Calculated properties

According to DFT (r2SCAN), an O vacancy with added 2 H near the interface of amorphous HfO2 on amorphous In2O3 (0.6 Å into the amorphous In2O3 from interface 1) (remark: one site in one model; a lower structure may be missing; the passivant doesn't stay bonded at the defect; includes a wider rearrangement of the stack; not checked against measurements) has a binding energy relative to 2 separated H interstitials 4.9 Å deep in amorphous In2O3 (positive for binding), with the Fermi level at the a-In2O3 VBM of 0.34 eV and a binding energy relative to 2 separated H interstitials 4.9 Å deep in amorphous In2O3 (positive for binding), with the Fermi level at the a-In2O3 CBM of 0.34 eV.